Calculated properties

Compound  System  Method  Remark  Result
H-terminated Si(111) (apart from the reaction site)  band of the antisymmetric Ge-H stretch of GeH3 bonded to Si (2 modes per cell) at the reacting site after the step GeH4(g) → GeH3* + H* (at two neighbouring top atoms (bare Si and bare Si)), supercell cross-section 1.2 nm²  r2SCAN+rVV10  the product may have lower forms  mean length of the stretching bonds 1.530 Å; Cartesian force constant between the bond's two atoms (along the bond) 15.6 eV/Å²
α-cristobalite SiO₂(101) with a single-silanol density of 4.9 nm⁻²  band of the symmetric C-H stretch of CH2 bonded to two C (one mode per cell) at the reacting site after the step O-H* + Si(nPr)(OMe)3 → O-Si(nPr)(OMe)2* + MeOH, supercell cross-section 1.6 nm²  rev-vdW-DF2  the product may have lower forms  mean length of the stretching bonds 1.104 Å
hydroxylated monoclinic HfO2(-111), with 2.3 terminal OH and 2.3 bridging OH per nm²  band of the O-H stretch of weakly hydrogen-bonded OH bonded to two Hf (one mode per cell) at the reacting site after the step O-H* + HfI4 → O-HfI3* + HI, 1.3 nm² cell  rev-vdW-DF2  the product may have lower forms  mean length of the stretching bonds 0.984 Å
amorphous Al₂O₃ with a surface OH density of 7.2 nm⁻²  band of the Al-O stretch of OH bonded to Al (mixed with the bend of OH bonded to Al; the 3rd highest in wavenumber of 3 such; one mode per cell), supercell cross-section 1.1 nm²  r2SCAN+rVV10  one small patch, and a learned potential made the glass  mean length of the stretching bonds 1.789 Å; Cartesian force constant between the bond's two atoms (along the bond) 13.5 eV/Å²
uncovered (0001) face of ruthenium  band of the C-H stretch of CH3 bonded to N (the 2nd highest in wavenumber of 5 such; 4 modes per cell) at the reacting site after the step Hf(NMe2)4 → Hf(NMe2)3* + NMe2*, supercell cross-section 1.0 nm²  r2SCAN+rVV10  the product may have lower forms  mean length of the stretching bonds 1.101 Å; Cartesian force constant between the bond's two atoms (along the bond) 27.4 eV/Å²
β-Si₃N₄(0001) covered with NH₂ (6.0 nm⁻²) and NH (6.0 nm⁻²)  band of the antisymmetric N-C stretch of CH3 bonded to N (mixed with the skeletal bend at Si bonded to two C and two N; one mode per cell) at the reacting site after the step N-H* + SiMe2(NMe2)2 → N-SiMe2(NMe2)* + HNMe2, supercell cross-section 1.5 nm²  GGA-PBEsol  the product may have lower forms  mean length of the stretching bonds 1.448 Å
Ge(100)-(2×1), with one OH and one H on each dimer, and every OH on the same side of the row  band of the symmetric C-H stretch of CH3 bonded to C (3 modes per cell) at the reacting site after the step O-H* + Hf(NEtMe)4 → O-Hf(NEtMe)3* + HNEtMe, 1.3 nm² cell  rev-vdW-DF2  the product may have lower forms  mean length of the stretching bonds 1.103 Å
H-terminated diamond(111) (one H per surface C atom)  band of the antisymmetric Hf-Cl stretch of Cl bonded to Hf (2 modes per cell) at the reacting site after the step C-H* + HfCl4 → C-HfCl3* + HCl, supercell cross-section 0.9 nm²  r2SCAN+rVV10  the product may have lower forms  mean length of the stretching bonds 2.322 Å; Cartesian force constant between the bond's two atoms (along the bond) 14.8 eV/Å²
otherwise H-covered 3C-SiC(001)-2×1  band of the Si-C stretch of CH bonded to C and Si (mixed with the motion of the slab's own bonds; 2 modes per cell) at the reacting site after the step C2H2(g) → C2H2* (at the two atoms of one dimer (bare Si and bare Si)), 1.5 nm² cell  rev-vdW-DF2  the product may have lower forms  mean length of the stretching bonds 1.911 Å
AlN(0001), with OH on three in four of the top Al atoms and H2O on the rest  band of the O-H stretch of hydrogen-bonded OH2 bonded to Al (the 3rd highest in wavenumber of 6 such; one mode per cell), 1.0 nm² cell  r2SCAN+rVV10  the slab has an unscreened polarization field  mean length of the stretching bonds 1.009 Å; hydrogen-bond length from H to O 1.70 Å